La2Sc2Bi2P (I4/mmm) by HSE06 -> average DOS within approximately ±0.4 eV of the Fermi level 0.663 states/eV per atom
Ni3IrSi2 (Pmc21), Fe(Ni) (next to 8 Ni and 5 Si), site fraction 1/12 by r²SCAN -> average DOS within approximately ±0.4 eV of the Fermi level 0.323 states/eV per atom, spin polarization around the Fermi energy -18.42 %, total spin magnetic moment of the cell 2.542 μ_B, maximum spin magnetic moment on a single atom 2.527 μ_B
YB4 (P4/mbm), Sr(Y), site fraction 1/8 by HLE17 -> average DOS within approximately ±0.4 eV of the Fermi level 0.128 states/eV per atom
Ti4Hf4C5 (R3m), Cl(C) (site 3 of 3), site fraction 1/10 by TM -> average DOS within approximately ±0.4 eV of the Fermi level 0.433 states/eV per atom